Task: estimate the HSE06 on r2SCAN geometries result for an O atom (neighbours Ga at 1.82 Å (which has 5 O), Ga at 1.88 Å (5 O), Zn at 1.92 Å (4 O); 3.46 Å from the defect) at interstitial H (charge -1; as H on metal; nearest metals In at 1.9 Å, In at 2.3 Å, Ga at 3.2 Å, In at 3.2 Å and In at 3.3 Å) in low-density a-InGaZnO4 model with ρ = 5.53 g·cm⁻³ (remark: such values missed their lab check; a learned potential made the glass; usually not the lowest form at this charge).
Answer: ¹⁷O quadrupolar coupling constant C_Q 5.22 MHz and EFG asymmetry parameter η 0.35

Task: estimate the DFT (r2SCAN) result for an O atom (bonded to 1 In and 3 Zn; to 1 In and 4 Zn without the defect; 3.73 Å from the defect) at an O vacancy (charge +2; the missing O was bonded to 2 In and 1 Ga; nearest metals In at 2.2 Å, Ga at 2.7 Å, Zn at 2.7 Å, In at 2.7 Å and Zn at 3.0 Å) in amorphous In-Ga-Zn oxide (In:Ga:Zn = 2:1:1) (remark: such values missed their lab check; a learned potential made the glass).
Answer: ¹⁷O quadrupolar coupling constant C_Q 1.84 MHz and EFG asymmetry parameter η 0.16

Q: What does DFT (r2SCAN) give for an O atom (bonded to 2 Ga and 1 Zn; to 1 Ga and 2 Zn without the defect; 3.31 Å from the defect) at interstitial H (charge -1; as a hydroxyl; nearest metals Zn at 2.4 Å, Zn at 2.5 Å, Zn at 2.6 Å, Zn at 2.8 Å and Ga at 2.8 Å) in amorphous Ga-Zn-O with Ga:Zn = 2:1 (remark: such values missed their lab check; a learned potential made the glass; metals trap two of the electrons, and in HSE06 such forms are almost never as stable as charge +1; includes a lasting rearrangement of the glass)?
A: The ¹⁷O quadrupolar coupling constant C_Q is 5.00 MHz and the EFG asymmetry parameter η is 0.61.